DFT results

[r²SCAN] cubic CrIr3 (space group Pm-3m), +1.5% biaxial strain in (110), no Poisson relaxation: calculated electronic band gap = 0.0 eV